With ωB97M-V/SMD//B3LYP-D4, we obtain for the aqueous F⁻ etching step breaking the Si-O bond of SiH(CH3)2-OSiH3 (silylated oxide or low-k film cluster model) (3 further explicit waters, etchant at 1 mol/L, associative path) (remark: this method missed its lab check) an E_elec(RC) rel. to isolated reactants of -25.8 kJ mol⁻¹, a TS1 electronic energy relative to the free reactants (Si-F bond forms) of -0.4 kJ mol⁻¹, an electronic energy of the adduct intermediate relative to the separated reactants of -14.2 kJ mol⁻¹, an electronic energy of the second transition state (Si–O bond breaking) with respect to the isolated reactants of 1.0 kJ mol⁻¹ and a ΔE_el(separated reactants → product complex) of 0.4 kJ mol⁻¹.
Calculations on the aqueous cleavage of the Si-H bond of SiH2(NH2)-H (a cluster model of hydrogen-rich nitride or polysilazane) by water (3 further explicit waters, in pure water, associative path) with ωB97M-V/SMD//B3LYP-D4 (remark: this method missed its lab check) yield an E_elec(RC) rel. to isolated reactants of -23.0 kJ mol⁻¹, an electronic energy of the first saddle point (Si–O bond making with 4 H transfers) relative to the separated-reactant asymptote of 29.6 kJ mol⁻¹, an electronic energy of the adduct intermediate relative to the separated reactants of -61.3 kJ mol⁻¹, an electronic energy of the second transition state relative to the separated reactants (Si-H breaks and 2 H transfers) of 44.9 kJ/mol and a ΔE_el(separated reactants → product complex) of -119.4 kJ mol⁻¹.
With ωB97M-V/SMD//B3LYP-D4, we obtain for the cleavage of the Y–O bond by H3PO4 in water for the YF2(H2O)-OY(OH)2(H2O) cluster model of Y2O3 (3 further explicit waters, etchant at 1 mol/L, a path on which the metal first binds the new group) (remark: this method missed its lab check; includes the metal's uptake of water; the metal may hold too few waters; forms with a further bridge, which can be much lower, were left out) an E_elec(RC) rel. to isolated reactants of -218.5 kJ mol⁻¹, a TS1 electronic energy relative to the free reactants (Y-O bond forms) of -217.9 kJ mol⁻¹, an electronic energy of the first intermediate (bond intact, new non-water ligand on the metal) relative to the separated reactants of -254.6 kJ mol⁻¹, a relative electronic energy of TS2 (Y–O bond forming, separated reactants = 0) of -243.3 kJ mol⁻¹, an electronic energy of IM2 (uncleaved, with a new non-water group attached to the metal) relative to the sum of the isolated reactant energies of -262.4 kJ mol⁻¹ and a ΔE(TS3, Y–O cleavage) relative to isolated reactants of -225.8 kJ mol⁻¹.
Calculations on the aqueous oxidation of the Ge-Ge bond of Ge(OGeH3)3-GeH3 (a cluster model of germanium under its native oxide) by peracetic acid (3 further explicit waters, etchant at 1 mol/L, multistep oxidation) with ωB97M-V/SMD//B3LYP-D4 (remark: this method missed its lab check) yield an E_elec(RC) rel. to isolated reactants of -52.8 kJ mol⁻¹, an electronic energy of the adduct intermediate relative to the separated reactants of -35.3 kJ mol⁻¹, an electronic energy of the second transition state relative to the separated reactants (Ge-O forms, Ge-Ge breaks, O-O breaks and 2 H transfers) of 43.0 kJ/mol and a ΔE_el(separated reactants → product complex) of -424.9 kJ mol⁻¹.
With ωB97M-V/SMD//B3LYP-D4, we obtain for Si–Si bond scission in SiH(SiH3)(OH)-SiH3 (Si cluster model) by aqueous F⁻ in the presence of NH4⁺ (3 further explicit waters, etchant at 1 mol/L, its parts already together, associative path) (remark: this method missed its lab check) an E_elec(RC) rel. to isolated reactants of -47.1 kJ mol⁻¹, a TS1 electronic energy relative to the free reactants (Si-F bond forms) of -28.2 kJ mol⁻¹, an electronic energy ΔE of the first intermediate (an adduct) with the separated reactants as zero of -31.8 kJ mol⁻¹, an electronic energy of transition state 2, where the silicon–silicon bond breaks, relative to infinitely separated reactants of -2.9 kJ mol⁻¹, a relative electronic energy of the second intermediate (bond cleaved, new group at the center, separated reactants set to zero) of -6.2 kJ mol⁻¹ and an electronic energy ΔE of the third TS (transfer of H) measured from the isolated reactants of 0.9 kJ mol⁻¹.
Calculations on the cleavage of the Si–N bond by HF in water for the SiF3-NHBH2 cluster model of SiBN (3 further explicit waters, etchant at 1 mol/L, associative path) with ωB97M-V/SMD//B3LYP-D4 (remark: this method missed its lab check) yield an E_elec(RC) rel. to isolated reactants of -23.0 kJ mol⁻¹, an electronic energy of the first saddle point (Si–F bond making with 2 H transfers) relative to the separated-reactant asymptote of -18.1 kJ mol⁻¹, an electronic energy ΔE of the first intermediate (an adduct) with the separated reactants as zero of -58.8 kJ mol⁻¹, an E_el(TS2, 2 H transfers) − E_el(separated reactants) of -9.1 kJ mol⁻¹, an E_elec rel. to isolated reactants (2nd intermediate, adduct) of -37.8 kJ mol⁻¹ and a ΔE(TS3, Si–N cleavage) relative to isolated reactants of -34.1 kJ mol⁻¹.
Calculations on the NH3-assisted Ge-Si hydrolysis step in aqueous etching of SiGe (modeled by the Ge(SiH3)3-SiH3 cluster) (3 further explicit waters, etchant at 1 mol/L, direct path with no adduct) with ωB97M-V/SMD//B3LYP-D4 (remark: this method missed its lab check) yield an E_elec(RC) rel. to isolated reactants of -25.7 kJ mol⁻¹, an electronic energy of transition state 1 (Ge–Si → Ge–O exchange) vs. separated reactants of 125.8 kJ mol⁻¹, an E_el(INT, bond broken, new group on the center) − E_el(separated reactants) of 102.1 kJ mol⁻¹, an electronic energy ΔE of the second TS (transfer of H) measured from the separated reactants of 121.7 kJ mol⁻¹ and a ΔE_el(separated reactants → product complex) of 0.7 kJ mol⁻¹.
Calculations on rupture of the Si–N bond between SiF2 and NH in ring SiF2NH(SiH2NH)3 (cluster model of silicon nitride) by H2O in water (3 further explicit waters, in pure water, associative path) with ωB97M-V/SMD//B3LYP-D4 (remark: this method missed its lab check) yield an E_elec(RC) rel. to isolated reactants of -30.7 kJ mol⁻¹, a TS1 electronic energy relative to the free reactants (Si-O bond forms) of -15.6 kJ mol⁻¹, an electronic energy ΔE of the first intermediate (an adduct) with the separated reactants as zero of -35.8 kJ mol⁻¹, an electronic energy ΔE of the second TS (transfer of H) measured from the separated reactants of -12.0 kJ mol⁻¹, an E_elec rel. to isolated reactants (2nd intermediate, adduct) of -49.5 kJ mol⁻¹ and an electronic energy ΔE of the third TS (transfer of H) measured from the isolated reactants of -30.1 kJ mol⁻¹.
Calculations on the aqueous cleavage of the Si-O bond of SiF3-OSi(OH)3 (a cluster model of SiO2) by water (helped by HF) (3 further explicit waters, etchant at 1 mol/L, associative path) with ωB97M-V/SMD//B3LYP-D4 (remark: this method missed its lab check) yield an E_elec(RC) rel. to isolated reactants of -52.2 kJ mol⁻¹.
Calculations on Si-H cleavage in SiH(NH2)2-H + OH⁻ (aq) (model cluster of hydrogen-rich nitride or polysilazane) (3 further explicit waters, etchant at 1 mol/L, associative path) with ωB97M-V/SMD//B3LYP-D4 (remark: this method missed its lab check) yield an E_elec(RC) rel. to isolated reactants of -27.4 kJ mol⁻¹, an electronic energy ΔE of transition state 1 (hydrogen transfer and Si–O bond formation) referenced to the free reactants of -16.5 kJ mol⁻¹, an electronic energy ΔE of the first intermediate (an adduct) with the separated reactants as zero of -57.9 kJ mol⁻¹, an electronic energy of the second transition state (Si–H bond breaking) with respect to the isolated reactants of -16.1 kJ mol⁻¹, a relative electronic energy of the second intermediate (bond cleaved, new group at the center, separated reactants set to zero) of -44.0 kJ mol⁻¹ and an electronic energy ΔE of the third TS (transfer of H) measured from the isolated reactants of -34.9 kJ mol⁻¹.
Calculations on In–As bond cleavage in In(OH)2(H2O)-AsH2 (a cluster model of InAs) by OH⁻ in aqueous solution (6 further explicit waters, etchant at 1 mol/L, hydrolysis) with ωB97M-V/SMD//B3LYP-D4 (remark: this method missed its lab check; includes the metal's uptake of water; the metal may hold too few waters) yield an E_elec(RC) rel. to isolated reactants of -121.6 kJ mol⁻¹, an electronic energy of the first transition state relative to the separated reactants (In-As breaks) of -18.5 kJ/mol, an electronic energy of the intermediate relative to the separated reactants (with the bond broken and no new group other than water on the metal) of -22.7 kJ/mol, an electronic energy ΔE of the second TS (transfer of H) measured from the separated reactants of 0.0 kJ mol⁻¹ and a ΔE_el(separated reactants → product complex) of -56.8 kJ mol⁻¹.
Calculations on aqueous-phase scission of the silicon–oxygen bond in SiH(GeH3)2-OH (a molecular model for SiGe) by the F⁻ ion (3 further explicit waters, etchant at 1 mol/L, associative path) with ωB97M-V/SMD//B3LYP-D4 (remark: this method missed its lab check) yield an E_elec(RC) rel. to isolated reactants of -48.1 kJ mol⁻¹, a TS1 electronic energy relative to the free reactants (Si-F bond forms) of -29.2 kJ mol⁻¹, an electronic energy of the adduct intermediate relative to the separated reactants of -45.0 kJ mol⁻¹, an electronic energy of the second transition state (Si–O bond breaking with 2 hydrogen transfers) with respect to the isolated reactants of 27.8 kJ mol⁻¹ and a ΔE_el(separated reactants → product complex) of 22.9 kJ mol⁻¹.
With ωB97M-V/SMD//B3LYP-D4, we obtain for H3PO4-induced Sc–O bond scission in Sc(OH)2(H2O)-OSi(OH)3 (a cluster representing scandium silicate) in water (3 further explicit waters, etchant at 1 mol/L, a path on which the metal first binds the new group) (remark: this method missed its lab check; includes the metal's uptake of water; the metal may hold too few waters; forms with a further bridge, which can be much lower, were left out) an E_elec(RC) rel. to isolated reactants of -179.5 kJ mol⁻¹, a TS1 electronic energy relative to the free reactants (Sc-O bond forms) of -160.8 kJ mol⁻¹, an electronic energy of the first intermediate (bond intact, new non-water ligand on the metal) relative to the separated reactants of -208.3 kJ mol⁻¹, an electronic energy ΔE of the second TS (transfer of H) measured from the separated reactants of -160.3 kJ mol⁻¹, an electronic energy of IM2 (uncleaved, with a new non-water group attached to the metal) relative to the sum of the isolated reactant energies of -175.2 kJ mol⁻¹ and a ΔE(TS3, Sc–O cleavage) relative to isolated reactants of -158.3 kJ mol⁻¹.
With ωB97M-V/SMD//B3LYP-D4, we obtain for the aqueous-phase reaction of HF plus H3PO4 with the low-k SiCOH model cluster Si(OSiH3)(CH3)2–OSiH3 that breaks the Si–O bond (3 further explicit waters, etchant at 1 mol/L, its parts already together, associative path) (remark: this method missed its lab check) an E_elec(RC) rel. to isolated reactants of -37.1 kJ mol⁻¹, an electronic energy ΔE of transition state 1 (hydrogen transfer and Si–F bond formation) referenced to the free reactants of 13.1 kJ mol⁻¹, an electronic energy of the adduct intermediate relative to the separated reactants of 6.6 kJ mol⁻¹, an electronic energy ΔE_el of the second TS (H transfer with rupture of the Si–O bond) referenced to the infinitely separated reactants of 8.6 kJ mol⁻¹ and a ΔE_el(separated reactants → product complex) of -51.9 kJ mol⁻¹.
With ωB97M-V/SMD//B3LYP-D4, we obtain for Si–O bond cleavage in SiF3-OSi(OH)3 (a cluster model of SiO2) by OH⁻ in aqueous solution (6 further explicit waters, etchant at 1 mol/L, associative path) (remark: this method missed its lab check) an E_elec(RC) rel. to isolated reactants of -103.4 kJ mol⁻¹, a TS1 electronic energy relative to the free reactants (Si-O bond forms) of -96.6 kJ mol⁻¹, an electronic energy ΔE of the first intermediate (an adduct) with the separated reactants as zero of -114.0 kJ mol⁻¹, an E_el(TS2, 2 H transfers) − E_el(separated reactants) of -97.5 kJ mol⁻¹, an E_elec rel. to isolated reactants (2nd intermediate, adduct) of -177.1 kJ mol⁻¹ and an electronic energy of TS3 (Si–O bond formation) relative to separated reactants of -137.1 kJ mol⁻¹.
Calculations on aqueous-phase silicon–oxygen bond scission by H3PO4 in silicon oxynitride modeled as the Si(OH)3-OSi(NH2)3 cluster (3 further explicit waters, etchant at 1 mol/L, associative path) with ωB97M-V/SMD//B3LYP-D4 (remark: this method missed its lab check) yield an E_elec(RC) rel. to isolated reactants of -99.0 kJ mol⁻¹, a TS1 electronic energy relative to the free reactants (Si-O bond forms) of -63.8 kJ mol⁻¹, an electronic energy of the adduct intermediate relative to the separated reactants of -72.4 kJ mol⁻¹, an electronic energy of the second transition state (Si–O bond breaking with 2 hydrogen transfers) with respect to the isolated reactants of -33.3 kJ mol⁻¹ and a ΔE_el(separated reactants → product complex) of -87.8 kJ mol⁻¹.